Simulation summary

* wurtzite GaN, Mn<sub>Ga</sub>-B<sub>Ga</sub> complex, charge +1, spin 3/2, about C1 symmetry, nucleus: Mn with 4 N at 1.87 to 1.94 Å, part of the defect and with the most spin: PBEsol on HSE06 geometries (remark: transition-metal guests' couplings missed their lab check; the orbital term is left out, and may be large) isotropic part of the manganese-55 hyperfine interaction -81.8 MHz, ⁵⁵Mn dipolar HFC constant (A∥ − A<sub>iso</sub>)/2 -23.9 MHz